Simulation summary

NaBa2Sr2B3N6 (space group Fmmm) (on the lattice of NaSr2Pb2B3N6) was studied in revTPSS, where its average electron effective mass equals 0.38 m0.
In6AsSb5 (space group Pmm2) was studied in PET-OMAD-S (machine-learned potential), where its formation enthalpy equals -0.09 eV atom⁻¹.
Au2CuPbTe4 (space group I-42m) was studied in DFT-HSE06, where its bulk modulus B equals 51 GPa.
Within DFT-r2SCAN, V5CuC2 (space group Immm) is found to have an electronic density of states near the Fermi level (within about 0.2 eV) of 0.610 states/eV per atom.